First-principles data

antiperovskite Sc₃InN / DFT-HSE06 / near-Fermi-level density of states (DOS, window half-width ≈ 0.4 eV) 0.382 states/eV per atom
Rb₂NaP(10-10) (P6₃/mmc), 13.7 Å thick film / DFT-HSE06 (remark: doubtful: it includes the strain energy of another functional's geometry) / surface energy σ 0.40 J/m^2
V₃Mo₂ (R-3m), neutral vanadium antisite on the Mo site, 35-atom supercell, Mo-rich conditions / r2SCAN+SOC (remark: doubtful: it includes the strain energy of another functional's geometry) / E_form 0.52 eV
KRuO3 (R-3m) / PBEsol+DMFT / max. long-lived d moment (PM state) 0.266 μ_B / largest equal-time local magnetic moment of any d shell 1.616 μ_B / effective mass enhancement 1.258
ScIr₂Ga₄ (R-3m), neutral Ga-site vacancy (V(Ga)) (11-fold site), supercell size: 49 atoms, reference: pure elements / SevenNet-l3i5 (machine-learned potential) / E_form 1.31 eV
OsHBr₆ (C2/m) / HSE06+D3 / a 6.871 Å / b 11.64 Å / lattice constant c 6.507 Å / crystallographic density Dx 4.650 g cm⁻³ / avg. NN distance rNN 2.152 Å / angle between the a and c axes of the conventional cell 113.0 degrees
Nb₆WPt (I4/mmm) / PET-OMAD-S (machine-learned potential) / shear modulus (VRH average) 54.43 GPa / Young's modulus (Voigt–Reuss–Hill average) 148.5 GPa / elastic stiffness constant C11 261.9 GPa / elastic stiffness constant C12 142.7 GPa / elastic stiffness constant C13 141.9 GPa / elastic stiffness constant C33 263.2 GPa
InAl2BP4 (Pm) / r2SCANh / calculated widest gap in the density of states around EF 1.281 eV / calculated HOMO-LUMO gap 1.281 eV